Calculated properties

Formula  Symmetry  System  Functional  Result  measured
Fe in place of Al or Ga at the interface of AlAs on GaAs(001)  -  1.56×10¹⁴ per cm²  r²SCAN  ΔE_seg (GaAs bulk → interface) 0.01 eV; ΔE_seg (AlAs bulk → interface) -0.04 eV; partition energy E_part (in AlAs − in GaAs) 0.05 eV; change in band lineup (AlAs minus GaAs) 0.04 eV  -
Pm-3m RbAu(100) on P4/nmm LiOH(001)  -  -  r²SCAN+rVV10 with HSE06 band edges  valence-band offset (RbAu minus LiOH) 4.88 eV; conduction-band offset (RbAu minus LiOH) -1.13 eV  -
CdSiAs2  I-42d  -  dielectric-dependent hybrid r²SCAN  electronic band gap calculated with SOC 1.57 eV  band gap = 1.55 eV (chalcopyrite, at Γ)
NbTe4(100) (P4/mcc) on top of Zr3GeO8(101) (I-42m)  -  -  r²SCAN+rVV10  shortest film–substrate distance 2.96 angstrom; interface dipole potential -0.34 eV  -